Computed values

Ag5MnF8 [P-1] by PBE+U → volume 16.5 Å³/atom